Simulation summary

| Compound | Symmetry | Case | Method | Remark | Theoretical band gap [eV] |
|---|---|---|---|---|---|
| Fe8CoRhPt2 | C2/m | - | PBEsol+DMFT | - | 0.00 |
| YScAg4 | P4/mmm | (101) facet, slab thickness = 10.0 Å | r2SCAN+rVV10 | - | 0.00 |
| Hf2TeSeH2I2 | Pm | - | PBE0-1/3 | - | 3.23 |
| WPt2Cu | P4/mmm | (110) facet, slab thickness = 7.8 Å | r2SCAN | - | 0.00 |
| Al2TaNbO8 | Cm | - | r2SCAN | - | 4.12 |
| Fe5Co6Si | Immm | (001) facet, slab thickness = 11.8 Å | r2SCAN | - | 0.00 |
| PtAu8Ag6 | R-3 | - | v2-sregTM | - | 0.00 |
| BaSrCa2Sb2O | I4mm | - | HISS | - | 1.49 |
| Sr2CuFeO3S | P4/nmm | (100) facet, slab thickness = 7.7 Å | HSE06 | doubtful: a reported test of magnetic order or of stability may not show what is said of it | 1.40 |
| Mg4Ag2InGaS8 | Amm2 | - | HSE06 | - | 3.10 |
| LaCe5CoSn2 | Amm2 | - | AM05+SOC | - | 0.00 |
| Ta4GaTe4S4 | F-43m | - | PBEsol | - | 0.00 |
| Pb4SnS3Se2 | Imm2 | (010) facet, slab thickness = 11.9 Å | HISS+SOC | - | 1.30 |
| LiAgSO4 | I-4 | (100) facet, slab thickness = 7.6 Å | MS0 | - | 3.23 |
| Mn2Rh3Sb | P-3m1 | (10-10) surface, 3.8 Å film | PBEsol+DMFT | - | 0.00 |
| MgCoGa2 | P21/c | (010) facet, slab thickness = 10.7 Å | HSE06 | - | 0.00 |
| V2MoNi | P4/mmm | - | HSE06 | - | 0.00 |
| YCo2Si2 | I4/mmm | (100) facet, slab thickness = 3.8 Å | r2SCAN | - | 0.00 |
| BaSr2FeO5 | Immm | (010) surface, 5.8 Å film | PBEsol+DMFT | - | 0.80 |
| YFeAl4 | Pmma | (001) facet, slab thickness = 20.0 Å | r2SCAN | - | 0.00 |
| RhSbS3 | P21/m | - | HSE06+D3(BJ) | - | 0.67 |
| VIr3 | P63/mmc | - | OFR2 | - | 0.00 |
| K2CdSiTe4 | - | (100)-oriented slab, thickness: approx. 13 Å, indexing: ordered cell, substitution: Se for outermost Te | HSE06 | - | 2.37 |
| B4P2AsSb | Cm | - | HSE03 | - | 1.13 |